First-principles data

According to r²SCAN, AgZr15O32 (space group P1) has a shear modulus G of 55 GPa and a tensile modulus of 148 GPa.
At the r²SCAN level, MgY₆Si₂S₁₄ (space group P3) shows a shear modulus G of 37 GPa and a tensile modulus of 95 GPa.
At the r²SCAN level, Ta₂CH₂ (space group P3̄m1) shows a shear modulus G of 102 GPa and a tensile modulus of 267 GPa.
According to r²SCAN, MgZr30Sn18Si5 (space group R-3m) has a shear modulus G of 75 GPa and a tensile modulus of 185 GPa.
According to r²SCAN, InBe₁₅Si₁₆As₃₂ (space group I4̄) has a shear modulus G of 53 GPa and a tensile modulus of 132 GPa.
According to r2SCAN+rVV10, CdNd₂Sb₄ (space group P4̄m2) has a shear modulus G of 31 GPa and a tensile modulus of 79 GPa.
At the r²SCAN level, ZrW2 (space group Fd-3m) shows a shear modulus G of 92 GPa and a tensile modulus of 243 GPa.
At the r²SCAN level, Ti2NbSn (space group Cmcm) shows a shear modulus G of 61 GPa and a tensile modulus of 159 GPa.
According to r2SCAN+D4, AsSe (arsenic monoselenide) (space group Pbcn) has a shear modulus G of 13 GPa and a tensile modulus of 33 GPa. As measured, AsSe (amorphous) has a Young's modulus of 12.96 GPa.
At the r²SCAN level, IrBa₃NaO₆ (space group R3̄c) shows a shear modulus G of 44 GPa and a tensile modulus of 115 GPa.
At the r²SCAN level, Ni₄Sc₃Ge₄ (space group Immm) shows a shear modulus G of 86 GPa and a tensile modulus of 213 GPa.
At the GGA-PBEsol level, face-centered cubic elemental lead shows a shear modulus G of 12 GPa and a tensile modulus of 34 GPa. In the lab, Pb (Fm-3m) shows a shear modulus of 5.4 GPa (approximate) and a Young's modulus of 16 GPa (fcc, 298 K).
According to r²SCAN, TlCa₆Li₂ (space group P6̄2m) has a shear modulus G of 6 GPa and a tensile modulus of 17 GPa.
At the r2SCAN+rVV10 level, ZrDy₃N₄ (space group Cmmm) shows a shear modulus G of 151 GPa and a tensile modulus of 363 GPa.
According to r2SCAN+rVV10, TaZr₅C₆ (space group C2/m) has a shear modulus G of 193 GPa and a tensile modulus of 460 GPa.
According to r²SCAN, CoLi₄H₅ (space group I4/m) has a shear modulus G of 49 GPa and a tensile modulus of 111 GPa.
According to r²SCAN, Cr₂LaCaO₆ (space group Pmn2₁) has a shear modulus G of 95 GPa and a tensile modulus of 247 GPa.
According to r²SCAN, CrAlO₃ (space group R3̄) has a shear modulus G of 140 GPa and a tensile modulus of 353 GPa.
According to r²SCAN, AlAu₂Pd₆ (space group C2/m) has a shear modulus G of 42 GPa and a tensile modulus of 117 GPa.
According to r2SCAN+rVV10, Ag₂GeSe₂S (space group Cmc2₁) has a shear modulus G of 13 GPa and a tensile modulus of 35 GPa.
At the r²SCAN level, Zr6MnBi2 (space group P-62m) shows a shear modulus G of 51 GPa and a tensile modulus of 132 GPa.
According to r2SCAN+D4, Ge₃Te₄ (space group R3̄m) has a shear modulus G of 6 GPa and a tensile modulus of 16 GPa.
At the r²SCAN level, NbZr₄C₄ (space group I4/m) shows a shear modulus G of 129 GPa and a tensile modulus of 317 GPa.
At the r²SCAN level, TiNbN2 (space group P63/mmc) shows a shear modulus G of 182 GPa and a tensile modulus of 456 GPa.